Computed values

1. silicon diarsenide, neutral Si vacancy (V_Si) (site 1 of 2) in a sheet, 48-atom supercell, As-rich conditions: r2SCAN+rVV10 (remark: doubtful: it includes the strain energy of another functional's geometry) formation energy 2.59 eV
2. wolframite-type scandium orthotantalate, Re replacing Ta (Re_Ta), 1 of 4 replaced: r2SCAN substitution energy 5.93 eV
3. P₃V₅ (P6₃/mcm, hexagonal): PBEsol+DMFT largest lasting moment of a d shell in the paramagnet 0.317 μB, largest instantaneous moment of a d shell 1.910 μB
4. In₂N₃Sc (P3m1, trigonal): PBEsol lowest optical phonon at the zone centre (negative if imaginary) 71.26 cm⁻¹
5. Fe3Co4 (I4/mmm), (001) surface, 9.8 Å film: AM05 work function 3.72 eV
6. TiPtAu (I4mm), (110) surface, 9.4 Å film: TASK density of states within about 0.2 eV of the Fermi level 0.471 states/eV per atom
7. Ag₄AlAu (Cmmm, orthorhombic): r2SCAN volume 16.9 Å³/atom
8. BGa₄P₅ (112̄0) (R3m, rhombohedral), 3.7 Å thick: r2SCAN+SOC (remark: doubtful: it includes the strain energy of another functional's geometry) surface energy 0.57 J/m2